DFT results

Q: What does DFT (PBEsol) give for B3InN3P (R3m, no. 160) (remark: doubtful: the gap is so narrow that the bands may be inverted)?
A: The CBM effective mass is 0.43 mₑ.

Q: What does WC give for CsLuO2 (P63/mmc, no. 194)?
A: The CBM effective mass is 0.44 mₑ.

Task: estimate the rVV10 result for S7Se3Sn3Zr2 (P3m1, no. 156).
Answer: CBM effective mass 0.56 mₑ

Q: What does DFT-LDA give for Na4HClBr2 (P2/m) (remark: doubtful)?
A: The CBM effective mass is 0.57 mₑ.

Q: What does mTASK give for BaGeHIn (P3m1, no. 156)?
A: The CBM effective mass is 0.06 mₑ.

Task: estimate the r2SCAN meta-GGA result for HgMgS2 (P3m1, no. 156).
Answer: CBM effective mass 0.15 mₑ

Q: What does DFT (PBEsol) give for SrNiSeO6 (P312)?
A: The CBM effective mass is 2.00 mₑ.

Q: What does r2SCAN meta-GGA give for Br2CaI2Rb2 (I4/mmm, no. 139)?
A: The CBM effective mass is 0.35 mₑ.

Task: estimate the r²SCAN+D4 result for AsCuLi2 (F-43m, no. 216).
Answer: CBM effective mass 0.13 mₑ

Task: estimate the r2SCAN meta-GGA result for Li2InAlSe2S2 (C2).
Answer: CBM effective mass 0.34 mₑ

Task: estimate the vdW-DF2 result for LiCuInAlS4 (I-4).
Answer: CBM effective mass 0.26 mₑ

Q: What does v2-sregTM give for Hf3O8Sr2 (C2/m, no. 12) (remark: doubtful)?
A: The CBM effective mass is 0.70 mₑ.

Task: estimate the TM result for CsRbCd2P2 (P-3m1).
Answer: CBM effective mass 0.06 mₑ

Task: estimate the r2SCAN meta-GGA result for AlRbS4Zn2 (I-42m, no. 121).
Answer: CBM effective mass 0.22 mₑ

Task: estimate the HSEsol result for Br2CsI (R-3m, no. 166).
Answer: CBM effective mass 0.67 mₑ

Task: estimate the SCAN+rVV10 result for Mg5S2Te3 (I-4m2, no. 119).
Answer: CBM effective mass 0.23 mₑ

Q: What does DFT (PBEsol) give for Zn4S3Te (P3m1) (remark: doubtful: the gap is so narrow that the bands may be inverted)?
A: The CBM effective mass is 0.12 mₑ.

Task: estimate the N12 result for O5Sc2SeSr3 (P4/mmm, no. 123).
Answer: CBM effective mass 0.69 mₑ

Task: estimate the LAK result for BaBr6KRbSr (R3, no. 146).
Answer: CBM effective mass 0.41 mₑ

Q: What does DFT (PBEsol) give for Ag2Se2SiTe (Cmc21, no. 36)?
A: The CBM effective mass is 0.08 mₑ.

Task: estimate the r2SCAN meta-GGA result for Al3GaAsSb3 (Pmm2) (remark: doubtful).
Answer: CBM effective mass 0.17 mₑ

Task: estimate the r2SCAN meta-GGA result for CdMg2O4Zn (R-3m, no. 166).
Answer: CBM effective mass 0.30 mₑ

Task: estimate the r2SCAN meta-GGA result for AuBa2P (R-3m, no. 166).
Answer: CBM effective mass 0.32 mₑ

Task: estimate the r2SCAN meta-GGA result for BrCl5Cs2Pu (Cm, no. 8) (remark: doubtful).
Answer: CBM effective mass 3.24 mₑ

Task: estimate the DFT (PBEsol) result for NbO4Y (Cmcm, no. 63).
Answer: CBM effective mass 0.90 mₑ

Task: estimate the DFT (PBEsol) result for Al2C2Sr (P-3m1, no. 164).
Answer: CBM effective mass 0.34 mₑ

Task: estimate the HSE12s result for NiCd3O4 (Pmmm).
Answer: CBM effective mass 0.22 mₑ

Task: estimate the DFT-LDA result for Ag4Br2ClI (I-4, no. 82).
Answer: CBM effective mass 0.19 mₑ

Task: estimate the DFT (PBEsol) result for FeHf2LiO6 (R3, no. 146) (remark: doubtful).
Answer: CBM effective mass 3.77 mₑ

Task: estimate the DFT (PBEsol) result for In4Al2PAs5 (P3m1) (remark: doubtful: the gap is so narrow that the bands may be inverted).
Answer: CBM effective mass 0.03 mₑ

Q: What does HSE06 hybrid DFT give for Na2InGaTe4 (I-42m)?
A: The CBM effective mass is 0.17 mₑ.

Q: What does optPBE-vdW give for AlCdIn3O8Zn (R3m, no. 160)?
A: The CBM effective mass is 0.20 mₑ.